DFT results

Q: What does N12 give for Ti4Co7Ge6 in Im-3m, no. 229?
A: The average DOS within approximately ±0.4 eV of the Fermi level is 0.821 states/eV per atom.

Task: estimate the HSE03 result for TaNb6MoC4 in P3m1, no. 156.
Answer: average DOS within approximately ±0.4 eV of the Fermi level 0.319 states/eV per atom

Task: estimate the DFT (LDA) result for NiAgCu2In2 in P3m1, no. 156.
Answer: average DOS within approximately ±0.4 eV of the Fermi level 0.353 states/eV per atom

Task: estimate the DFT-HSE06 result for Nb substituting for W (next to 8 V) in V5W4 in P-3m1 (1 in 16).
Answer: average DOS within approximately ±0.4 eV of the Fermi level 0.764 states/eV per atom